Calculated properties

Compound, System, Functional, Remark, Transition-state energy relative to the separately adsorbed reactants [eV]
reaction CH₃C(CH)O* + O* → CH₃C(C)O* + OH* on the Mo(321) surface, -, rev-vdW-DF2, this method missed its lab check, 1.22
reaction Ru(dmbd)(CO)3* + O* → Ru(CO)3* + CH3C(CH2)C(CH2)(CH3)O* on Ru(0001) precovered with 7.5 O per nm², "1.59 nm² cell, dmbd: 2,3-dimethylbutadiene", rev-vdW-DF2, "this method missed its lab check on clean surfaces' barriers; an adsorbed state may be short-lived; the barrier may be too high, as the path starts above the reactants' lowest state; only an estimate, as no saddle converged", 2.76
silicon-assisted abstraction RhCl(PF₃)₂* + Si* → Rh(PF₃)₂* + SiCl* on Rh(111) precovered with 10.2 Si per nm², supercell area of 1.57 nm², r²SCAN+rVV10//rev-vdW-DF2, "the same calculation in rev-vdW-DF2 missed its lab check on clean surfaces' barriers; an adsorbed state may be short-lived; it may split as it lands; the surface itself rearranges; the barrier may be too low, as DFT didn't follow the whole path; the slab's lower magnetic state isn't used", 0.61
the reaction Ir(hfac)* + O* → Ir* + CF3C(O)2CHC(CF3)O* on Ir(111), hfac: hexafluoroacetylacetonate, RPBE//rev-vdW-DF2, "the saddle is only one stage's, and another may be higher; DFT didn't follow the whole path", 3.46